First-principles data

formula, system, theory, remark, result
O-atom loss on electron ionization of gaseous AlOCl (products: AlCl⁺ + O + 2 e⁻), -, CCSD(T)//ωB97X-D3(BJ), not checked against measurements, thermochemical threshold energy at 0 K 13.59 eV
amorphous oxide with a metal composition of In:Ga:Zn = 2:2:1, "O atom (of a hydroxyl; neighbours Zn at 1.91 Å (which has 4 O), Ga at 1.98 Å (5 O), Zn at 2.46 Å (5 O); H at 0.995 Å; 1.0 Å from the defect) at interstitial H (charge -1; as a hydroxyl; nearest metals Zn at 2.3 Å, Zn at 2.4 Å, Ga at 2.7 Å, Zn at 2.7 Å and Ga at 2.7 Å)", r2SCAN, "not checked against measurements; a learned potential made the glass; the structure isn't a minimum in HSE06; metals trap two of the electrons, and in HSE06 such forms are almost never as stable as charge +1; without the cell's charged background, about 0.2 eV higher per unit of positive charge; with the core hole its sign may differ", initial-state O 1s binding-energy shift (relative to its element's mean in the defect-free film) -0.02 eV; initial-state O 1s binding-energy shift (relative to the same atom without the defect) 0.32 eV